Calculated properties

Compound, Case, Theory, Remark, Reaction threshold energy from thermochemistry at 0 K [eV]
gas-phase DEA reaction S(O)H + e⁻ → SO + H⁻, -, r2SCAN-D4//ωB97X-D3(BJ), not checked against measurements, 1.73
the gas-phase dissociative ionization e⁻ + TeEtCl → TeEt + Cl⁺ + 2 e⁻, -, ωB97M-V//ωB97X-D3(BJ), not checked against measurements, 15.64
F⁺ fragment ion production via e⁻ + RuHF2 → RuHF + F⁺ + 2e⁻ in the gas phase, -, CCSD(T)//ωB97X-D3(BJ), not checked against measurements; a ground state's spin is unsure, 22.11
gas-phase dissociative ionization e⁻ + SnCpCl3 → SnCl3 + Cp⁺ + 2 e⁻, -, r2SCAN-D4//ωB97X-D3(BJ), not checked against measurements, 10.18
"dissociative attachment (e + CaH → Ca + H⁻, gas phase)", -, r2SCAN-D4//ωB97X-D3(BJ), not checked against measurements, 1.38
gas-phase dissociative ionization e⁻ + ZrCp(NMe2)3 → ZrCp(NMe2)2 + NMe2⁺ + 2 e⁻, -, r2SCAN-D4//ωB97X-D3(BJ), "not checked against measurements; a ground state's spin is unsure; the ion is taken intact, though it has a lower isomer", 11.94
the gas-phase dissociative ionization e⁻ + SiH2(OtBu) → SiH(OtBu)⁺ + H + 2 e⁻, -, CCSD(T)//ωB97X-D3(BJ), not checked against measurements, 10.40
Br atom elimination from RhBr(CO)2 upon gas-phase electron capture to leave the Rh(CO)2⁻ anion, -, ωB97M-V//ωB97X-D3(BJ), not checked against measurements, 1.28
H⁺ fragment ion production via e⁻ + MoH2F → MoHF + H⁺ + 2e⁻ in the gas phase, -, ωB97M-V//ωB97X-D3(BJ), not checked against measurements, 16.04
reaction MoOBr(g) + e⁻ → MoBr⁺(g) + O(g) + 2e⁻, -, PBE0-D3(BJ)//ωB97X-D3(BJ), not checked against measurements, 13.98
reaction MoCl4(NH2)(g) + e⁻ → MoCl4(g) + NH2⁻(g), -, PBE0-D3(BJ)//ωB97X-D3(BJ), not checked against measurements, 1.57
gas-phase ion-pair formation e⁻ + Hacac → CH3CCHC(O)CH3⁺ + OH⁻ + e⁻, parent molecule: acetylacetone (enol), r2SCAN-D4//ωB97X-D3(BJ), not checked against measurements, 10.83
gas-phase dissociative electron attachment e⁻ + MoCpH(CO)2 → MoCp(CO)2 + H⁻, -, PBE0-D3(BJ)//ωB97X-D3(BJ), not checked against measurements; a ground state's spin is unsure, 2.04
dipolar dissociation (DD) channel e⁻ + ZnHI → H⁻ + [ZnI]⁺ + e⁻ (gas phase), -, ωB97M-V//ωB97X-D3(BJ), not checked against measurements, 10.80
gas-phase dissociative ionization e⁻ + AlCl2(NHtBu) → AlCl2 + NHtBu⁺ (rearranged) + 2 e⁻, -, PBE0-D3(BJ)//ωB97X-D3(BJ), not checked against measurements, 9.03
gas-phase dissociative electron attachment e⁻ + GeH(OMe)3 → Ge(OMe)3⁻ + H, -, B2GP-PLYP-D3(BJ)//ωB97X-D3(BJ), not checked against measurements, 0.95
gas-phase dissociative electron attachment e⁻ + MgMeCl → MgMe⁻ + Cl, -, CCSD(T)//ωB97X-D3(BJ), not checked against measurements, 3.99
O atom elimination from AsOF2 upon gas-phase electron capture to leave the AsF2⁻ anion, -, B2GP-PLYP-D3(BJ)//ωB97X-D3(BJ), not checked against measurements, 2.10
the gas-phase dissociative ionization e⁻ + ZrH3(SH) → ZrH2(SH) + H⁺ + 2 e⁻, -, r2SCAN-D4//ωB97X-D3(BJ), not checked against measurements, 16.56
the gas-phase dissociative ionization e⁻ + MgH(OH) → MgH + OH⁺ + 2 e⁻, -, CCSD(T)//ωB97X-D3(BJ), not checked against measurements, 17.75
gas-phase dissociative ionization e⁻ + In(acac) → In + acac⁺ (rearranged) + 2 e⁻, acac: acetylacetonato, CCSD(T)//ωB97X-D3(BJ), not checked against measurements, 12.26
gas-phase DEA channel BH2(CH=CH2) + e⁻ → C2H3⁻ + BH2, -, PBE0-D3(BJ)//ωB97X-D3(BJ), not checked against measurements, 4.39
gas-phase dissociative ionization e⁻ + GaMeI → GaI⁺ + CH3 + 2 e⁻, -, r2SCAN-D4//ωB97X-D3(BJ), not checked against measurements, 10.00
gas-phase dissociative ionization e⁻ + InMe2Br → InMeBr⁺ + CH3 + 2 e⁻, -, PBE0-D3(BJ)//ωB97X-D3(BJ), not checked against measurements, 9.37
gas-phase dissociative ionization e⁻ + BH2Me → BH2⁺ + CH3 + 2 e⁻, -, B2GP-PLYP-D3(BJ)//ωB97X-D3(BJ), not checked against measurements, 12.60
gas-phase dissociative ionization e⁻ + GeMeF2 → GeF2 + CH3⁺ + 2 e⁻, -, ωB97M-V//ωB97X-D3(BJ), not checked against measurements, 10.68
the gas-phase dissociative electron attachment e⁻ + IrOCl2 → IrCl2⁻ + O, -, ωB97M-V//ωB97X-D3(BJ), not checked against measurements, 0.95
dissociative electron attachment to gas-phase NbCl5(NH3) producing NbCl5⁻ and NH3, -, B2GP-PLYP-D3(BJ)//ωB97X-D3(BJ), not checked against measurements, -1.97
gas-phase dissociative electron attachment e⁻ + MoCpH(CO)3 → MoH(CO)3 + Cp⁻, -, r2SCAN-D4//ωB97X-D3(BJ), not checked against measurements, 3.07
Br⁺ fragment ion production via e⁻ + BFBr2 → BFBr + Br⁺ + 2e⁻ in the gas phase, -, B2GP-PLYP-D3(BJ)//ωB97X-D3(BJ), not checked against measurements, 15.91
gas-phase dissociative ionization e⁻ + AlMe(PH3) → AlMe⁺ + PH3 + 2 e⁻, -, ωB97M-V//ωB97X-D3(BJ), not checked against measurements, 7.82
the gas-phase dissociative electron attachment e⁻ + RhOI2 → RhOI + I⁻, -, PBE0-D3(BJ)//ωB97X-D3(BJ), not checked against measurements, -0.96